Computed values

| Compound | Space group | System | Theory | Remark | Result |
|---|---|---|---|---|---|
| indium gallium zinc oxide | P2/m | Zn-on-In antisite defect, Ga and Zn ordered in rows, charge -1, on the In site with 6 O at 2.15 to 2.21 Å, atom: O with 1 Ga at 1.91 Å, 2 In at 2.18 to 2.20 Å and 1 Zn at 2.22 Å, 2.2 Å from the defect | PBEsol ΔSCF on r2SCAN geometries | such values missed their lab check | oxygen 1s core-electron binding energy minus its value at the same site in the defect-free lattice -0.56 eV; O 1s binding energy minus its site-averaged value in the defect-free lattice -0.68 eV |
| SiO₂(101) (α-cristobalite, single SiOH: 4.9 nm⁻²) | - | O atom (in CHNO; bonded to C; accepting 2 H bonds from O) of reacted HNCO (turned into CH2NO2 (with OH from the slab, on Si)), coverage 0.61 per nm² | HSE06 ΔSCF on r2SCAN+rVV10 geometries | not checked against measurements; other products may be lower | EB(O 1s) − EB(O 1s, O bonded to C in HNCO gas) -2.44 eV |